Computed values

compound & space group & system & theory & largest principal value of the lattice thermal conductivity tensor at room temperature (machine learning interatomic potential, phonon BTE) [W m⁻¹ K⁻¹] & smallest eigenvalue of κ$_{lat}$ (ML potential, phonon BTE, T = 300 K) [W m⁻¹ K⁻¹] & ratio of largest to smallest principal lattice thermal conductivity at room temperature from the phonon Boltzmann equation with a machine-learnt potential & average lattice thermal conductivity without isotope scattering at room temperature from the Boltzmann transport equation with a machine-learned interatomic potential [W m⁻¹ K⁻¹] & average phonon linewidth as a percentage of frequency at room temperature from a BTE calculation with a machine learning potential (MLP) [%] & phonon MFP at 50% of cumulative κ$_{L}$ at room temperature from the Boltzmann transport equation with an MLIP [nm] \\
\hline
rutile ZnF2 & P42/mnm & temperature: 300 & PET-MAD & 8.59 & 6.46 & 1.33 & 7.24 & 3.5 & 10.2 \\